DFT-HSE06 predicts that Al substituting for Ga (site 2 of 2) in In2GeGa2Te5 (Cm) (1 in 6) has a DOS within ~0.4 eV of EF of 0.285 states/eV per atom.

DFT-PBEsol predicts that a (100)-oriented surface of K5HBr4 (I4/mmm, tetragonal) (9.2-Å-thick slab) has a CBM depth below vacuum of 1.56 eV.